First-principles data

MS2 gives Al2RuTi in F-43m (at a pressure of 8 GPa) a calculated smallest valence-to-conduction band gap at the same k-point of 0.514 eV.
PBEsol predicts that ordered Sn0.25Si0.75O2 in C2/m has a G_H of 163.6 GPa, a polycrystalline Young's modulus (Hill) of 406.7 GPa, a Poisson's ratio (Voigt–Reuss–Hill average) of 0.243, a polycrystalline longitudinal sound velocity of 9.650 km/s and an aggregate shear-wave velocity V_S of 5.621 km/s.
LDA predicts that Ru3CN2 in Amm2 has a DOS within ~0.2 eV of E_F of 0.643 states/eV per atom.
r²SCAN predicts that Cu2CaSiSe4 in I-42m (in the CaCu2SiS4 lattice) has a mean nearest-neighbour distance of 2.289 Å and an average Se-site bond length (3 nearest neighbors) of 2.276 Å.